## InPS4 (I-4), H at an interstitial site
r2SCAN with HSE06 band edges results
full width at half maximum of the emission band at 300 K for hole capture at charge -1: 0.50 eV

## zinc monoxide, Na at an interstitial site
hybrid DFT (HSE06) results
E_CBM - E(+1/0): 0.03 eV